Calculations on a sheet of As (space group P-3m1) (1 layer) with r2SCAN+D3(BJ) yield an average nearest-neighbor distance ⟨d_NN⟩ of 2.472 Å, a thickness t measured between outermost atomic centres of 1.371 Å and a cell length a of 3.563 Å.
With r²SCAN, we obtain for Na3Bi3ZrS8 (space group R-3m) an electron effective mass of 0.44 mₑ.
With r2SCAN+D3(BJ)-ATM, we obtain for a (11-20)-oriented AuLiH2 surface (space group R-3m) (11.0 Å thick) an ionization potential (IP) of 4.84 eV.
With r²SCAN, we obtain for a (11-20)-oriented PtSrAs surface (space group P-6m2) (4.3 Å thick) (remark: doubtful) an electronic DOS in a window of about ±0.2 eV centered on the Fermi energy of 0.735 states/eV per atom.
Calculations on a P substitutional on O (site 1 of 3) in AlWO4 (space group C2/m) (4.17% P doping) with HSE06 yield a theoretical highest occupied to lowest unoccupied eigenvalue gap of 1.553 eV, a cell spin magnetic moment of 1 μ_B and a maximum atom-resolved spin moment of 0.370 μ_B.
With PBEsol, we obtain for ReEuBa2O6 (space group Fm-3m) (remark: not the ground state) a magnetization M of 0.69 Bohr magnetons per atom.
Calculations on the (010) surface of Ba2SiO2S2 (space group P21/m) (12.1 Å film) with HSE06 yield a specific surface energy of 0.44 J m⁻².
Calculations on a (11-20)-oriented SrKSb surface (space group P6_3/mmc) (11.5 Å thick) with HSE06 yield an ionization potential (IP) of 2.99 eV.
Calculations on In2PdZr (space group Cmcm) with optB88-vdW yield an electronic DOS in a window of about ±0.2 eV centered on the Fermi energy of 0.597 states/eV per atom.
With r²SCAN, we obtain for a (010)-oriented V2NbC surface (space group Cmcm) (13.2 Å thick) an electronic DOS in a window of about ±0.2 eV centered on the Fermi energy of 0.667 states/eV per atom.
With SevenNet-l3i5 (machine-learned potential), we obtain for a neutral vacant As site in GaBAs2 (space group I-42d) (64-atom simulation cell, with respect to the elemental phases) a ΔE_f of 2.35 eV.
With r²SCAN, we obtain for Zn2MgSe2Te (space group Cm) a theoretical electronic band gap of 1.76 eV.
With r²SCAN, we obtain for PtCo7 (space group Fm-3m) an electronic DOS in a window of about ±0.4 eV centered on the Fermi energy of 0.847 states/eV per atom, a spin polarization ratio near the Fermi energy of -71.23 % and a maximum atom-resolved spin moment of 1.996 μ_B.
Calculations on CuBaSbSe3 (space group P2_1/m) with PBEsol (remark: doubtful) yield a m_h* (harmonic average over directions) of 1.247 mₑ.
Calculations on a neutral vacant Ga site (site 4 of 5) in Ga7MgSr2 (space group P-4m2) (30-atom simulation cell, with respect to the elemental phases) with PET-OMat-S (machine-learned potential) yield a ΔE_f of 1.05 eV.
With WC, we obtain for Cu3Pt (space group Pm-3m) an electronic DOS in a window of about ±0.4 eV centered on the Fermi energy of 0.515 states/eV per atom.
With PBEsol, we obtain for ZnNiPd2Sc4 (space group R-3m) an electronic DOS in a window of about ±0.4 eV centered on the Fermi energy of 0.742 states/eV per atom.
With r²SCAN, we obtain for Au4Cu5Ti (space group C2/m) (remark: doubtful) an enthalpy of mixing ΔH_mix from the C2/m end members TiAu9 and TiCu9 of -53.58 meV per atom.
With PBEsol, we obtain for K2Na2Ag2SbBi (space group Pm) a formation energy of -0.30 eV/atom.
Calculations on a (100)-oriented NiIr4 surface (space group I4/m) (11.9 Å thick) with HSE06 yield a theoretical electronic band gap of 0.00 eV.
With HSE06, we obtain for Ag2LiKI4 (space group I222) a strong-absorption onset (α = 10 μm⁻¹) of 3.930 eV, a reflectance R at λ = 589 nm of 12.03 %, a refractive index at 589 nm of 2.062, an extinction coefficient at 589 nm of 0.000, a refractive index at 193 nm of 2.105 and an extinction coefficient at 193 nm of 0.837.
With r²SCAN, we obtain for AlYC (space group Cmcm) a cell length a of 3.405 Å, a b-axis length of 11.44 Å and a c-axis lattice parameter of 5.048 Å.
Calculations on a Sc substitutional on Zn in LN-type zinc metatitanate (1/8 substitution) with HSE06 yield a theoretical largest energy gap near the Fermi level of 4.345 eV and a theoretical highest occupied to lowest unoccupied eigenvalue gap of 0.000 eV. Experiment gives undoped ZnTiO3 (R-3) a band gap of 3.1 eV.
With r²SCAN, we obtain for the (110) surface of Sc2Cu2Sn (space group Cmmm) (15.8 Å film) a specific surface energy of 1.55 J m⁻².